DFT results

Within RPBE at r2SCAN's lattice, substitutional Cu on the Ga site paired with substitutional O on the As site (Cu(Ga)–O(As)) in cubic GaAs (C3v-symmetric defect, net charge -1) is found to have a mean O–Ga distance over 3 neighbors of the defect O atom in a 64-site cell with one k-point of 2.030 angstrom.